- monoclinic HfO₂, Hf-site Nb next to Hf-site Sn, charge 0, spin 1/2, about C1 symmetry, nucleus: Hf with 7 O at 2.05 to 2.25 Å, 3.4 Å from the atom with the most spin: DD-PBE0 on HSE06 geometries (remark: hardly checked against measurements for such a metal; the isotropic part lacks core polarization) ¹⁷⁷Hf Fermi contact hyperfine interaction 8.19 MHz, dipolar ¹⁷⁷Hf hyperfine coupling constant T (A∥ = a_iso + 2T) 0.56 MHz